HSE06 predicts that O vacancy in amorphous HfAl2O5 (mean over sites) (remark: this method failed its lab check; a learned potential made the glass; only 6 of 12 sites gave a value) has an effective correlation energy U for charge state -1 of 0.25 eV.
HSE06 predicts that interstitial Au in zirconium-oxygen glass (33.3 at.% Zr and 66.7 at.% O) (mean over sites) (remark: this method failed its lab check; a learned potential made the glass) has an effective correlation energy U for charge state +2 of -0.56 eV, an effective correlation energy U for charge state +1 of 2.70 eV and an effective correlation energy U for charge state 0 of -0.87 eV.